DFT results

Crystal; Symmetry; System; Functional; Relaxation volume in charge state 0 [Å³]; Slope of the defect formation energy versus biaxial strain in the (001) plane (tensile positive) for charge state 0 [meV/%]; dE_f/dε for uniaxial stress ∥ [110] (ε > 0 in tension, q = 0, min. over orientations) [meV/%]; Strain derivative of the defect formation energy for uniaxial stress along [110] (tensile strain positive), charge state 0, maximum over defect orientations [meV/%]
diamond cubic silicon; #227; Li-B pair (Li_i–B_Si), lowest-energy configuration for each charge state; DD-r²SCAN; -11.3; 88; 34; 49